Computed values

compound; space group; system; functional; remark; result; experimental value
ordered Ta₀.₅Nb₂.₅Co; I4/mmm; -; PBEsol+SOC; -; N(E) within ~0.2 eV of E_F 1.118 states/eV per atom; -
rock-salt PbSe; Fm-3m; -1.2% uniaxial strain along [111]; DFT (LDA); without LO-TO splitting; maximum zone-center phonon frequency (no LO-TO splitting) 62 cm^-1; unstrained PbSe (Fm-3m): zone-centre TO phonon = 5.4 meV (far-infrared reflection)
CaZrP₂O₈; P-3m1; -; DFT (LDA); doubtful; hole effective mass m_h* harmonically averaged over directions 2.866 m_e; -
beryllium indium aluminum selenide (BeInAlSe₄); I-4; -; DFT-r2SCAN; -; "calculated density 4.563 g/cm³; mean NN distance 2.326 angstrom; lattice parameter along the a axis 5.629 angstrom; unit-cell edge length c 10.72 angstrom; mean bond length between the In site and its 4 nearest neighbours 2.601 angstrom"; -